Calculated properties

(101) surface of α-cristobalite SiO2 with 4.9 Q³ silanols/nm², band of the O-H stretch of OH bonded to Hf and Si (one mode per cell) at the reacting site before the step Hf-O-H* + Ti(OMe)4 → Hf-O-Ti(OMe)3* + MeOH (earlier: HfCl4 binds at O-H and loses Cl as HCl, then H2O replaces the grafted group's Cl with OH, releasing HCl (three times)), lateral cell size 1.6 nm² by DFT-PBEsol (remark: not checked against measurements) => integrated IR absorption intensity per cell, polarised along the surface normal 23 km/mol
bare monoclinic HfO2(-111), band of the antisymmetric Hf-O stretch of O bonded to three Hf and Mo (one mode per cell) at the reacting site after the step MoCl5 → MoCl4* + Cl*, 1.3 nm² cell by r2SCAN+rVV10 (remark: not checked against measurements; the product may have lower forms; less sure, as it couples to atoms that were held) => integrated IR absorption intensity per cell, polarised along the surface normal 0.1 km/mol
amorphous InGaZnO4 surface carrying 6.9 × 10¹⁴ OH/cm², band of the symmetric Zn-O stretch of OH bonded to two Zn (one mode per cell) at the reacting site after the step O-H* + O-AlCl2* → (O)2AlCl* + HCl (earlier: AlCl3 monomer binds at O-H and loses Cl as HCl), lateral cell size 1.2 nm² by r2SCAN+rVV10 (remark: not checked against measurements; one small patch, and a learned potential made the glass; other bonds also changed, which the equation doesn't show; the product may have lower forms; less sure, as it couples to atoms that were held) => integrated IR absorption intensity per cell, polarised along the surface normal 0.2 km/mol
W(110) bearing 0.5 ML O at threefold hollow sites in a (2×1) arrangement, band of the rock of CH3 bonded to N (mixed with the antisymmetric N-C stretch of CH3 bonded to N; the 3rd highest in wavenumber of 3 such; 2 modes per cell) at the reacting site after the step SiMe3(NMe2) → SiMe3* + NMe2*, lateral cell size 1.1 nm² by r2SCAN+rVV10 (remark: not checked against measurements; the product may have lower forms) => integrated IR absorption intensity per cell, polarised along the surface normal 0.5 km/mol
clean Ir(111), band of the bend of CH bonded to two C and Ru (the 6th highest in wavenumber of 6 such; 3 modes per cell) at the reacting site after the step RuCp2 → Ru(C5H5)* + C5H5*, lateral cell size 1.0 nm² by DFT-PBEsol (remark: not checked against measurements; the product may have lower forms) => integrated IR absorption intensity per cell, polarised along the surface normal 24 km/mol
clean Si(001)-2×1, band of the bend of GeH bonded to three Si (2 modes per cell) at the reacting site after the step H2O(g) → OH* + H* (at neighbouring atoms of two dimers in one row (bare Ge and bare Ge)), 2.4 nm² cell by DFT-PBEsol (remark: not checked against measurements; the product may have lower forms; rough, from few k-points) => IR band intensity per simulation cell (sum over both field directions parallel to the surface) 790 km/mol
β-Si3N4(0001) (NH2: 6.0 nm⁻², NH: 6.0 nm⁻²), band of the Si-N stretch of NH2 bonded to Si (mixed with the motion of the slab's own bonds; 7 modes per cell) at the reacting site before the step N-H* + HfI4 → N-HfI3* + HI, lateral cell size 1.5 nm² by rev-vdW-DF2 (remark: not checked against measurements) => integrated IR absorption intensity per cell, polarised along the surface normal 140 km/mol
bare Ge(100), with buckled dimers (p(2×2)), band of the antisymmetric Si-C stretch of CH3 bonded to Si (mixed with the rock of CH3 bonded to Si; one mode per cell) at the reacting site after the step SiMe3(NMe2) → SiMe3* + NMe2*, 1.3 nm² cell by DFT-PBEsol (remark: not checked against measurements; the product may have lower forms) => integrated IR absorption intensity per cell, polarised along the surface normal 0.0 km/mol
bare Mo(110), band of the C-H stretch of CH3 bonded to N (the lower in wavenumber of 2 such; 2 modes per cell) at the reacting site before the step NMe2* + H* → HNMe2 (earlier: HNMe2 dissociates at a bond to H), 1.1 nm² cell by rev-vdW-DF2 (remark: not checked against measurements) => integrated IR absorption intensity per cell, polarised along the surface normal 10 km/mol
clean Ru(0001), band of the skeletal bend at CH bonded to two C and Ru (mixed with the bend of CH bonded to two C and Ru; the highest in wavenumber of 4 such; 2 modes per cell) at the reacting site after the step RuCp2 → C10H9Ru* + H* (RuCp2 dissociates at a C-H bond of a ring), lateral cell size 1.0 nm² by DFT-PBEsol (remark: not checked against measurements; the product may have lower forms) => integrated IR absorption intensity per cell, polarised along the surface normal 0.0 km/mol
AlN(10-10) surface with each top-layer Al capped by one NH2 and each top-layer N by one H, band of the Al-N stretch of NH2 bonded to Al (the higher in wavenumber of 2 such; one mode per cell) at the reacting site before the step N-H* + HfCl4 → N-HfCl3* + HCl, lateral cell size 0.9 nm² by HSE06-D3(BJ) (remark: not checked against measurements; this method's intensities are noisy here, and weak ones by twofold or more; less sure, as it couples to atoms that were held) => integrated IR absorption intensity per cell, polarised along the surface normal 120 km/mol
hydroxylated (001)-oriented monoclinic ZrO2 surface with 7.5 × 10¹⁴ bridging OH/cm², band of the bend of OH bonded to Mo and two Zr (the lower in wavenumber of 2 such; one mode per cell) at the reacting site after the step O-H* + MoO2Cl2 → O-MoO2Cl* + HCl, lateral cell size 1.1 nm² by rev-vdW-DF2 (remark: not checked against measurements; the product may have lower forms; less sure, as it couples to atoms that were held) => integrated IR absorption intensity per cell, polarised along the surface normal 4.6 km/mol
H-saturated Si0.5Ge0.5(100)-(2×1) with one H per dimerized surface atom, band of the antisymmetric C-H stretch of CH3 bonded to N (mixed with the antisymmetric C-H stretch of CH3 bonded to C; the higher in wavenumber of 2 such; one mode per cell) at the reacting site after the step Si-H* + Hf(NEtMe)4 → Si-Hf(NEtMe)3* + HNEtMe, lateral cell size 1.2 nm² by rev-vdW-DF2 (remark: not checked against measurements; one random arrangement of the alloy; the product may have lower forms) => integrated IR absorption intensity per cell, polarised along the surface normal 0.0 km/mol
bare wurtzite ZnO(10-10), band of the antisymmetric Zn-O stretch of O bonded to Mo and three Zn (mixed with the antisymmetric Mo-O stretch of O bonded to Mo and three Zn; the higher in wavenumber of 2 such; one mode per cell) at the reacting site after the step MoO2Cl2 → MoO2Cl* + Cl*, 1.3 nm² cell by rev-vdW-DF2 (remark: not checked against measurements; the product may have lower forms; less sure, as it couples to atoms that were held) => integrated IR absorption intensity per cell, polarised along the surface normal 0.0 km/mol
OH-terminated α-Al2O3(0001) with 15.3 bridging OH nm⁻², band of the bend of OH bonded to two Al (the 3rd highest in wavenumber of 4 such; one mode per cell) at the reacting site after the step O-SiMe3* + AlMe3 → O-AlMe2* + SiMe4 (earlier: SiMe3(NMe2) binds at O-H and loses NMe2 as HNMe2), lateral cell size 1.4 nm² by DFT-PBEsol (remark: not checked against measurements; the product may have lower forms; less sure, as it couples to atoms that were held; rough, from few k-points) => IR band intensity per simulation cell (sum over both field directions parallel to the surface) 330 km/mol
clean Ta(110), band of the bend of CH bonded to two C and two Ta (mixed with the C-C stretch of CH bonded to two C and two Ta; the 7th highest in wavenumber of 9 such; one mode per cell) at the reacting site after the step RuCp2 → Ru(C5H5)* + C5H5*, lateral cell size 1.2 nm² by r2SCAN+rVV10 (remark: not checked against measurements; the product may have lower forms) => integrated IR absorption intensity per cell, polarised along the surface normal 0.4 km/mol